{"compound": "Si", "space_group": "Fd-3m", "system": "Ta on Si's site at the Frank partial of vacancy type, Burgers vector 1/3⟨111⟩, line along ⟨110⟩, fault plane (111), core structure: 5/7 ring, with every atom fourfold, one defect per 15.4 Å of line", "method": "HSE06 on r2SCAN geometries", "remark": "not checked against measurements", "ground-state charge of the core-segregated defect with EF at the middle of the band gap [e]": 0.00, "equilibrium charge state q in the bulk for EF = E_VBM + Eg/2 [e]": 0.00, "(+1/0) transition level above the bulk valence band maximum for the defect at the dislocation core [eV]": 0.43, "(0/-1) transition level above the bulk valence band maximum for the defect at the dislocation core [eV]": 0.83, "Fermi level above the bulk VBM at which the defect in the bulk changes between charge states +1 and 0 [eV]": 0.36, "Fermi level above the bulk VBM at which the defect in the bulk changes between charge states 0 and -1 [eV]": 0.81}
{"compound": "SiC", "space_group": "P63mc", "system": "P on Si's site at the C core of the basal 90° Shockley partial, 4H polytype, Burgers vector 1/3⟨1-100⟩, line along ⟨11-20⟩, glide plane (0001), core structure: glide set, with the single-period reconstruction, one defect per 12.3 Å of line", "method": "HSE06 on r2SCAN geometries", "remark": "not checked against measurements", "ground-state charge of the core-segregated defect with EF at the middle of the band gap [e]": 1, "equilibrium charge state q in the bulk for EF = E_VBM + Eg/2 [e]": 1, "(+1/-1) transition level above the bulk valence band maximum for the defect at the dislocation core [eV]": 2.39}
{"compound": "InP", "space_group": "F-43m", "system": "interstitial F at the P core of the 30° Shockley partial, Burgers vector 1/6⟨112⟩, line along ⟨110⟩, glide plane (111), core structure: glide set, with its core atoms paired along the line, one defect per 16.7 Å of line", "method": "HSE06 on r2SCAN geometries", "remark": "not checked against measurements", "ground-state charge of the core-segregated defect with EF at the middle of the band gap [e]": -1, "equilibrium charge state q in the bulk for EF = E_VBM + Eg/2 [e]": -1, "Fermi level above the bulk VBM at which the defect in the bulk changes between charge states +1 and -1 [eV]": 0.38}